Calculated properties

[r²SCAN] Hf2TiVTa4Ge4 (Amm2): avg. distance from V to its 5 NNs = 2.731 Å
[r²SCAN] WVO5 (C2/c, no. 15): avg. distance from V to its 5 NNs = 2.048 Å